{"compound": "melt-quenched amorphous Al2SiO5", "system": "interstitial O, mean over sites", "method": "HSE", "remark": "this method failed its lab check; a learned potential made the glass; HSE06 spreads holes too much in silica", "transition level above valence band (0/-2) [eV]": 2.21, "transition level below conduction band (0/-2) [eV]": 3.53}
{"compound": "amorphous In77Si17Ge6 oxide", "method": "r2SCAN+rVV10", "remark": "a learned potential made the glass", "electronic dielectric constant": 3.95, "static dielectric constant": 14.0}
{"compound": "melt-quenched amorphous Si31.3Ca10.4O28.5N29.7", "method": "r2SCAN+rVV10", "remark": "a learned potential made the glass", "mean Born charge (Ca) [e]": 2.42, "mean Born charge (N) [e]": -2.26, "mean Born charge (O) [e]": -1.94, "mean Born charge (Si) [e]": 3.09}
{"compound": "melt-quenched amorphous Hf-Ti-Al-Si-O (cation ratio Hf:Ti:Al:Si = 57:24:11:8)", "method": "r2SCAN+rVV10", "remark": "a learned potential made the glass", "harmonic heat capacity (500 K) [J/(g K)]": 0.429, "harmonic heat capacity (600 K) [J/(g K)]": 0.446}
{"compound": "melt-quenched amorphous Si38.6Y2O17.8N41.6", "method": "r2SCAN+rVV10", "remark": "a learned potential made the glass; this method failed its lab check; its conductivities tend to be low", "Allen-Feldman thermal conductivity at 300 K [W/(m K)]": 1.18, "thermal diffusivity at 300 K [mm²/s]": 0.581}
{"compound": "melt-quenched amorphous La-Si-Al-O (cation ratio La:Si:Al = 53:28:19)", "method": "r²SCAN", "remark": "a learned potential made the glass", "formation energy [eV/atom]": -3.421}
{"compound": "amorphous copper-molybdenum (58 at.% Cu and 42 at.% Mo)", "method": "r²SCAN", "remark": "a learned potential made the glass", "density [g/cm³]": 9.408, "mean coordination": 12.473, "mean bond length [Å]": 2.688, "formation energy [eV/atom]": 0.279}
{"compound": "melt-quenched amorphous In-Ga-Si-O (cation ratio In:Ga:Si = 57:33:10)", "method": "r2SCAN+rVV10", "remark": "a learned potential made the glass", "mean Born charge (Ga) [e]": 2.96, "mean Born charge (In) [e]": 3.23, "mean Born charge (O) [e]": -2.03, "mean Born charge (Si) [e]": 3.26}
{"compound": "melt-quenched amorphous Si0.105C0.895:H (5 at.% H, 2.803 g/cc)", "method": "r2SCAN+rVV10", "remark": "a learned potential made the glass", "harmonic heat capacity (500 K) [J/(g K)]": 1.19, "harmonic heat capacity (600 K) [J/(g K)]": 1.35}
{"compound": "amorphous cobalt-niobium-phosphorus-carbon (72 at.% Co, 6 at.% Nb, 17 at.% P and 5 at.% C)", "method": "r²SCAN", "remark": "a learned potential made the glass; this method failed its lab check", "vibrational thermal conductivity at 300 K [W/(m K)]": 0.77}
{"compound": "melt-quenched amorphous Hf-Zr-La-O (cation ratio Hf:Zr:La = 58:23:19)", "method": "r2SCAN+rVV10", "remark": "a learned potential made the glass", "electronic dielectric constant": 4.32, "static dielectric constant": 20.8}
{"compound": "melt-quenched amorphous Al/La-doped SiO2 (13 cation % Al and 10 cation % La)", "method": "r2SCAN+rVV10", "remark": "a learned potential made the glass; the cells have voids; this method failed its lab check; its conductivities tend to be low", "Allen-Feldman thermal conductivity (100 K) [W/(m K)]": 0.398, "Allen-Feldman thermal conductivity (150 K) [W/(m K)]": 0.557, "Allen-Feldman thermal conductivity (200 K) [W/(m K)]": 0.671, "Allen-Feldman thermal conductivity (250 K) [W/(m K)]": 0.753, "Allen-Feldman thermal conductivity (400 K) [W/(m K)]": 0.902, "Allen-Feldman thermal conductivity (500 K) [W/(m K)]": 0.956}
{"compound": "amorphous B78H22 at 1.967 g/cm³", "method": "r2SCAN+rVV10", "remark": "a learned potential made the glass; the alloy has partly unmixed", "harmonic heat capacity (100 K) [J/(g K)]": 0.171, "harmonic heat capacity (150 K) [J/(g K)]": 0.404, "harmonic heat capacity (200 K) [J/(g K)]": 0.686, "harmonic heat capacity (250 K) [J/(g K)]": 0.971, "harmonic heat capacity (300 K) [J/(g K)]": 1.23, "harmonic heat capacity (400 K) [J/(g K)]": 1.64}
{"compound": "melt-quenched amorphous Ta-Si-O (cation ratio Ta:Si = 74:26)", "method": "r2SCAN with HSE06's shift", "remark": "a learned potential made the glass", "calculated Tauc gap [eV]": 4.897, "refractive index at 633 nm": 1.903}
{"compound": "melt-quenched amorphous Al26.9Si14.5O36.9N21.7", "method": "r2SCAN+rVV10", "remark": "a learned potential made the glass", "density [g/cm³]": 3.02}
{"compound": "amorphous Al54B26Si20 oxynitride with 50% N", "method": "r2SCAN+rVV10", "remark": "a learned potential made the glass", "longitudinal speed of sound [km/s]": 8.43, "transverse speed of sound [km/s]": 4.71}